DFT results

* Lu4O2NH5 in P-42m: r2SCAN meta-GGA E_form -1.75 eV atom⁻¹